Simulation summary

Calculations on tetragonal CuAlBr4 (copper(I) tetrabromoaluminate) [I-4] with GGA-PBEsol (remark: doubtful: it relaxed to a cell whose proportions differ from the given one's by over 8%) yield a direction-averaged optical dielectric constant of 3.681, a static refractive index n(0) averaged over directions of 1.919 and a double refraction (n_e − n_o) of 0.053.

Calculations on CsInS2 [C2/c] with r²SCAN yield a direction-averaged optical dielectric constant of 3.587 and a static refractive index n(0) averaged over directions of 1.894.

With r2SCAN+D3(BJ)-ATM, we obtain for MgGa4P4S [R3m] a direction-averaged optical dielectric constant of 8.093 and a static refractive index n(0) averaged over directions of 2.845.

Calculations on tetragonal ordered K0.25Rb0.75SrAs [I4mm] with GGA-PBEsol (remark: doubtful) yield a direction-averaged optical dielectric constant of 6.157 and a static refractive index n(0) averaged over directions of 2.481.

With GGA-PBEsol, we obtain for rhombohedral InGaZnO4 (IGZO) [R3m] (+1.5% [1-100] uniaxial strain, lateral dimensions fixed) (remark: doubtful) a direction-averaged optical dielectric constant of 4.690 and a static refractive index n(0) averaged over directions of 2.166. In the lab, unstrained InGaZnO4 (phase not stated) shows an electronic permittivity of 3.6.

With HLE16, we obtain for ZnTaVO6 [P1] a direction-averaged optical dielectric constant of 3.609 and a static refractive index n(0) averaged over directions of 1.900.

With SOGGA11, we obtain for tetragonal ZnTe (zinc telluride) [P42/mnm] a direction-averaged optical dielectric constant of 6.877 and a static refractive index n(0) averaged over directions of 2.622. Experiment gives ZnTe (cubic, F-43m) a refractive index of 2.7 (at 10600 nm). Experiment gives ZnTe (sphalerite, F-43m) an electronic permittivity of 7.28.

Calculations on monoclinic YCuO2 [C2/m] with r2SCAN+D3(BJ)-ATM yield a direction-averaged optical dielectric constant of 4.637 and a static refractive index n(0) averaged over directions of 2.153.